rVV10 run on Cd2STe in R-3m, pressurized to 2 GPa finished: theoretical band gap = 0.00 eV
r2SCAN meta-GGA run on Fe5As in Cmmm (remark: doubtful: it relaxed to a cell whose proportions differ from the given one's by over 8%) finished: volume = 12.3 Å³ per atom
PET-MAD-S 1.6+D3(BJ) (machine-learned potential) run on Al5AsSb4 in Cm finished: elastic Debye temperature = 292.9 K
DFT (PBEsol) run on MgLa2 in Cmcm, +1% (001) biaxial strain finished: volume = 32.0 Å³ per atom